## TiPtAl in P63/mmc
DFT (PBEsol) results
DOS near EF (about ±0.4 eV): 0.717 states/eV per atom

## NiAgCu2 in P4/mmm
HSE06 hybrid DFT results
DOS near EF (about ±0.4 eV): 0.296 states/eV per atom

## Sn2Ge5 in P1, neutral germanium-on-tin antisite (site 2 of 4), cell size N_atoms = 28
HSE06 hybrid DFT results
DOS near EF (about ±0.4 eV): 0.030 states/eV per atom

## In4AlN3P2 in R3m
OFR2 results
DOS near EF (about ±0.4 eV): 0.085 states/eV per atom